La2Ag4PbGa [R-3m] | r2SCAN+D3(BJ) (remark: doubtful: it includes the strain energy of another functional's geometry) | formation enthalpy -0.32 eV/atom
In2HfZrSi2 [P-3m1] | SevenNet-l3i5 (machine-learned potential) | minimum optical phonon frequency ω_min at the Γ point (imaginary modes negative) -77.76 cm⁻¹